DFT results

Within mBJ, SnSi6C7 (R3m) is found to have a computed band gap E_g of 1.44 eV.

PdNbTiHf (P4mm) was studied in PBEsol (remark: without LO-TO splitting), where its top zone-centre optical mode equals 250 cm-1.

AgCa2Si (Fm-3m) was studied in HSE06, where its formation enthalpy equals -0.33 eV per atom.

BaNaTeF (P4/nmm) was studied in r2SCAN, where its softest optical mode frequency at q = 0 (negative if unstable) equals 60.49 cm-1, its ε_∞ (isotropic average) equals 4.142, its mean long-wavelength refractive index equals 2.035 and its n_e − n_o equals -0.095.

Within MACE-MPA-0 (machine-learned potential), RhReZr2 (P4/mmm) is found to have a cell volume per atom of 17.8 Å3/atom.

LaTi2Ir3 (P4/mmm) was studied in vdW-DF (remark: doubtful: it includes the strain energy of another functional's geometry), where its formation enthalpy equals -0.81 eV per atom.

SiSbSe3 (R-3) was studied in HSE06+D3(BJ), where its computed band gap E_g equals 1.03 eV.

CuNi3Co2 (P4/mmm) was studied in r²SCAN+rVV10, where its total magnetic moment per atom equals 0.94 μB per atom.

Sr2MgTeO6 (C2/m) was studied in HSE06+BSE, where its binding energy of the lowest Q = 0 exciton equals 0.746 eV and its refractive index n at 589 nm with electron-hole interaction equals 1.926.

ordered Mg0.25Cd0.25Zn0.5S (R3m) was studied in r2SCAN, where its cell length a equals 3.938 Å, its unit cell dimension c equals 38.87 Å, its density ρ equals 3.777 g/cm³, its mean nearest-neighbor separation equals 2.375 Å, its shortest center-to-vertex distance in the Cd coordination polyhedron equals 2.492 Å and its longest center-to-vertex distance in the Cd coordination polyhedron equals 2.536 Å.

Within HSE06+D3(BJ), Au2MgF8 (C2/m) (-4.5% biaxial strain in the (001) plane) is found to have a softest optical mode frequency at q = 0 (negative if unstable) of -41.20 cm-1.

CsLiCdS2 (P3m1) was studied in PET-MAD-S 1.6 (machine-learned potential), where its cell volume per atom equals 26.1 Å3/atom.

CaLa3Pd2Zn4 (C2) was studied in r2SCAN, where its aggregate compressional wave velocity V_P equals 3.727 km/s, its aggregate shear-wave velocity V_S equals 1.894 km/s and its θ_D^el equals 223.2 K.

Within LDA, ordered Mg0.5Cd0.25Zn0.25O (R-3m) (remark: without LO-TO splitting) is found to have a top zone-centre optical mode of 633 cm-1.

Within OFR2, In8Au3Ni (Pm-3m) is found to have a cell volume per atom of 22.1 Å3/atom.

InGa2AsBi2 (I-4m2) was studied in r2SCAN, where its cell volume per atom equals 30.7 Å3/atom.